Simulation summary

Crystal; Space group; System; Method; Remark; Result
Rb3K3TeS2Se3; R3, no. 146; +1.5% [1-100] uniaxial strain, lateral dimensions fixed; PET-OMat-S (machine-learned potential); -; "strain-induced change in total energy 0.697 meV per atom; uniaxial stress σ (positive in tension) 0.387 GPa"
Al5As3Sb2; I-4m2, no. 119; -; GGA-PBEsol; -; calculated E_g (direct) 0.908 eV
CuHg2InTe4; Cm, no. 8; -; MACE-MPA-0 (machine-learned potential); -; lowest optical-branch frequency at the BZ center (negative for an imaginary mode) 23.17 cm⁻¹
Al6C3TeS2; C2, no. 5; -; vdW-DF2; doubtful: it includes the strain energy of another functional's geometry; formation enthalpy -0.6 eV/atom
AlInGa4PAs5; Pmm2, no. 25; -; PET-MAD-S 1.6 (machine-learned potential); -; formation enthalpy -0.5 eV/atom
Mg5S4Se; C2/m, no. 12; -; PET-OMat-S (machine-learned potential); -; lowest optical-branch frequency at the BZ center (negative for an imaginary mode) 106.0 cm⁻¹
TiAgB; Cmcm; -1.2% biaxial strain in the (100) plane; BLYP; -; D(E) averaged from about 0.2 eV below to about 0.2 eV above E_F 0.408 states/eV per atom
Ir3Ni; P-6m2, no. 187; -; RPA@r2SCAN; -; formation enthalpy 0.1 eV/atom